DFT results

BiSn₈ (space group #139) by DFT-r2SCAN → width of the hyperbolic frequency range 0.00 eV, mean imaginary part of the interband dielectric function from 800 to 2500 nm 43
Ta₂ScB₆ (space group #191) by DFT-r2SCAN → width of the hyperbolic frequency range 0.00 eV, mean imaginary part of the interband dielectric function from 800 to 2500 nm 26
GaCu₃Y₂ (space group #44) by DFT-r2SCAN → width of the hyperbolic frequency range 0.00 eV, mean imaginary part of the interband dielectric function from 800 to 2500 nm 42
Ir₃BaGe₂ (space group #191) by DFT-r2SCAN → width of the hyperbolic frequency range 0.00 eV, mean imaginary part of the interband dielectric function from 800 to 2500 nm 35
NbPt₂Ge (space group #51) by DFT-r2SCAN → width of the hyperbolic frequency range 0.00 eV, mean imaginary part of the interband dielectric function from 800 to 2500 nm 43
Rh₃Zr₇ (space group #186) by DFT-r2SCAN → width of the hyperbolic frequency range 0.00 eV, mean imaginary part of the interband dielectric function from 800 to 2500 nm 57
CuPt₄Ca₂Sb₃ (space group #115) by DFT-r2SCAN → width of the hyperbolic frequency range 0.00 eV, mean imaginary part of the interband dielectric function from 800 to 2500 nm 24
Ca3Ag8Au (space group R3m) by DFT-r2SCAN → width of the hyperbolic frequency range 0.00 eV, mean imaginary part of the interband dielectric function from 800 to 2500 nm 37